First-principles data

1. Sn3SiGe4 (P-43m): PW91 (remark: doubtful: it includes the strain energy of another functional's geometry) heat of formation 0.06 eV/atom